## Nb-Au-Sn compound NbAuSn2 (space group No. 139)
DFT-r2SCAN results
density: 10.88 g/cm³
energy above competing phases: 213 meV/atom
cohesive energy: 4.03 eV/atom
states at Fermi level: 0.22 per eV per atom

## CoNi5Si3 (cobalt nickel silicide) (space group No. 11)
DFT-r2SCAN results
density: 7.61 g/cm³
energy above competing phases: -2 meV/atom
cohesive energy: 5.16 eV/atom
states at Fermi level: 0.31 per eV per atom

## Ta2MoN5 (tantalum molybdenum nitride) (space group No. 5)
DFT-r2SCAN results
density: 8.74 g/cm³
energy above competing phases: 78 meV/atom
cohesive energy: 6.62 eV/atom

## AlSn2Bi (space group P-1)
r²SCAN+rVV10 results
density: 7.52 g/cm³
energy above competing phases: 96 meV/atom
cohesive energy: 3.21 eV/atom
states at Fermi level: 0.45 per eV per atom

## Y3HfO(OH)11 (space group No. 1)
r²SCAN+rVV10 results
density: 4.77 g/cm³
energy above competing phases: 44 meV/atom
cohesive energy: 5.12 eV/atom

## BiRhO3 (bismuth rhodium oxide) (space group No. 63)
r²SCAN+rVV10 results
density: 9.94 g/cm³
cohesive energy: 4.55 eV/atom

## AuAlWO6 (gold aluminum tungsten oxide) (space group No. 14)
DFT-r2SCAN results
density: 7.79 g/cm³
energy above competing phases: 94 meV/atom
cohesive energy: 5.45 eV/atom

## Co-Ni compound CoNi3 (space group No. 51)
DFT-r2SCAN results
density: 9.23 g/cm³
energy above competing phases: 29 meV/atom
cohesive energy: 4.66 eV/atom
states at Fermi level: 1.12 per eV per atom

## TiVN2 (titanium vanadium nitride) (space group No. 59)
DFT-r2SCAN results
density: 5.67 g/cm³
energy above competing phases: 29 meV/atom
cohesive energy: 6.35 eV/atom
states at Fermi level: 0.14 per eV per atom

## YTiO3 (space group P-1)
r²SCAN+U results
density: 4.86 g/cm³

## Ti-Mo-Al compound Ti3MoAl2 (space group No. 65)
DFT-r2SCAN results
density: 5.09 g/cm³
cohesive energy: 4.89 eV/atom
states at Fermi level: 0.274 per eV per atom

## LuTcN3 (lutetium technetium nitride) (space group No. 62)
DFT-r2SCAN results
density: 9.46 g/cm³
energy above competing phases: 198 meV/atom
cohesive energy: 5.69 eV/atom
states at Fermi level: 0.34 per eV per atom

## Y3ZrH8 (yttrium zirconium hydride) (space group No. 221)
DFT-r2SCAN results
density: 4.61 g/cm³
energy above competing phases: 0 meV/atom
cohesive energy: 3.82 eV/atom
states at Fermi level: 0.20 per eV per atom

## Ta4Zn3 (space group P6/mmm), no spin
DFT-r2SCAN results
density: 13.73 g/cm³
cohesive energy: 5.31 eV/atom
states at Fermi level: 0.369 per eV per atom

## FePt2 (space group I4/mmm)
DFT-r2SCAN results
density: 17.18 g/cm³
energy above competing phases: 5 meV/atom
cohesive energy: 5.65 eV/atom
states at Fermi level: 0.57 per eV per atom

## CrAgAl2 (space group P4/mmm)
DFT-r2SCAN results
density: 5.94 g/cm³
energy above competing phases: 69 meV/atom
cohesive energy: 3.48 eV/atom
states at Fermi level: 0.26 per eV per atom

## CrV2O6 (chromium vanadium oxide) (space group No. 136)
r²SCAN+U results
density: 4.72 g/cm³
energy above competing phases: 43 meV/atom
states at Fermi level: 0.08 per eV per atom

## Fe-Pd-Pt compound FePd6Pt (space group No. 225)
DFT-r2SCAN results
density: 12.55 g/cm³
energy above competing phases: 38 meV/atom
cohesive energy: 4.46 eV/atom
states at Fermi level: 0.94 per eV per atom

## zincblende BeS
DFT-r2SCAN results
density: 2.36 g/cm³
cohesive energy: 4.60 eV/atom
experiment: density = 2.36 g/cm³ (cubic, 298 K), cohesive energy = 199.7 kcal/mol, or 4.33 eV per atom

## RbKBa5MgFe4W2O19 (space group No. 186)
DFT-r2SCAN results
density: 5.98 g/cm³
energy above competing phases: 36 meV/atom
cohesive energy: 5.58 eV/atom

## HfBeB2 (hafnium beryllium boride) (space group No. 62)
DFT-r2SCAN results
density: 8.72 g/cm³
energy above competing phases: 403 meV/atom
cohesive energy: 6.04 eV/atom
states at Fermi level: 0.17 per eV per atom

## K8Pb2O7(O2) (space group No. 1)
DFT-r2SCAN results
density: 3.66 g/cm³
energy above competing phases: 50 meV/atom
cohesive energy: 3.31 eV/atom

## CuGaO2 (copper gallium oxide) (space group No. 187)
r²SCAN+U results
density: 6.61 g/cm³
states at Fermi level: 0.115 per eV per atom
experiment: CuGaO2 (R-3m): density = 6.034 g/cm³ (X-ray)

## MgTcO3 (magnesium technetium oxide) (space group No. 148)
DFT-r2SCAN results
density: 5.29 g/cm³
energy above competing phases: 13 meV/atom
cohesive energy: 5.48 eV/atom